Calculated properties

| compound | symmetry | system | theory | remark | result | measured |
|---|---|---|---|---|---|---|
| Ge | - | atomically thin sheet | PBE+D3(BJ) | - | DOS within ~0.2 eV of E$_F$ 0.138 states/eV per atom; average in-plane Young's modulus of the sheet 52.12 N/m | - |
| Pt$_2$Pd$_2$GeSi$_3$ | Pm | -2.25% uniaxial strain along [010] | PBE | - | DOS within ~0.2 eV of E$_F$ 0.286 states/eV per atom | - |
| SnSi$_2$ | P6/mmm | - | PBEsol | - | DOS within ~0.2 eV of E$_F$ 0.545 states/eV per atom; mean magnitude of the group velocity on the Fermi surface 11.10 10⁵ m/s; relative energy E$_{rel}$ (reference: P$\bar{3}$m1 structure) 176.5 meV atom⁻¹ | - |
| HfV$_2$W$_3$ | Cmmm | - | LDA (VWN) | - | DOS within ~0.2 eV of E$_F$ 0.943 states/eV per atom | - |
| VSe$_2$ | P$\bar{3}$m1 | at 3 GPa | LDA | - | DOS within ~0.2 eV of E$_F$ 0.787 states/eV per atom; mean magnitude of the group velocity on the Fermi surface 3.069 10⁵ m/s | - |
| L10 NiFe | P4/mmm | at 5 GPa | PBEsol | - | DOS within ~0.2 eV of E$_F$ 0.618 states/eV per atom; mean magnitude of the group velocity on the Fermi surface 4.805 10⁵ m/s; spin polarization near the Fermi level -45.50 %; highest spin moment of any atom 2.636 μB | Fe0.5Ni0.5 (alloy, Fm-3m) at ambient pressure: ordered moment 2.6 μB (for Fe, neutron diffraction and magnetometry) |
| LiTi3S6 | P-3m1 | +1% biaxial strain in the (0001) plane | r2SCAN | - | DOS within ~0.2 eV of E$_F$ 0.372 states/eV per atom | - |
| ZrNiSi$_2$ | Pmn2$_1$ | +1.5% biaxial strain in the (100) plane | PBEsol | - | DOS within ~0.2 eV of E$_F$ 0.295 states/eV per atom; energy relative to the unstrained structure 4.558 meV atom⁻¹; mean biaxial stress (tension positive) 3.480 GPa | - |
| TaMo$_2$ | Fmmm | - | r2SCAN | - | DOS within ~0.2 eV of E$_F$ 0.504 states/eV per atom | - |
| CuS | P4$_2$/mmc | +1% biaxial strain in the (001) plane | PBEsol+D3(BJ) | - | DOS within ~0.2 eV of E$_F$ 0.379 states/eV per atom; mean magnitude of the group velocity on the Fermi surface 6.451 10⁵ m/s | - |
| FeB-type TiSi | Pnma | +2.4% biaxial strain in the (001) plane | PBE | doubtful | DOS within ~0.2 eV of E$_F$ 0.317 states/eV per atom | - |
| TiS$_2$ | P$\bar{3}$m1 | +2.4% biaxial strain in the (0001) plane | LDA | doubtful | DOS within ~0.2 eV of E$_F$ 0.184 states/eV per atom | - |